DFT results

a-InGaZnO4 at a low density of 5.24 g/cm³, Zn atom (neighbours O at 1.88, 1.90 and 1.91 Å; nearest metal Zn at 2.79 Å; 2.65 Å from the defect) at an O vacancy (charge +2; the missing O was bonded to 1 In, 1 Ga and 1 Zn; nearest metals In at 2.2 Å, Zn at 2.7 Å, Ga at 2.8 Å, Zn at 3.0 Å and Zn at 3.2 Å)
functional: r2SCAN
remark: not checked against measurements; a learned potential made the glass; without the cell's charged background, about 0.2 eV higher per unit of positive charge; with the core hole its sign may differ
Zn 1s BE shift (initial state only) vs. mean Zn BE of the defect-free film: 0.42 eV
initial-state Zn 1s core-level binding energy shift relative to the same atom in the defect-free structure: 0.73 eV